DFT results

compound; space group; theory; result
double perovskite TiZnLa₂O₆; -; HSE06; "high-frequency dielectric constant ε∞ 4.72; optical index n 2.17; birefringence δ 0.029; reflectance R (hν < Eg) 0.137; clamped-ion polarisability 16.3 Å³ per formula unit"
monoclinic GaLiAs₂O₇; C2; r²SCAN; "centre of the most intense infrared absorption band 830 cm⁻¹; intensity of the strongest infrared line 1225 km/mol; total integrated IR intensity 7106 km/mol; maximum polar LO phonon wavenumber 1013 cm⁻¹"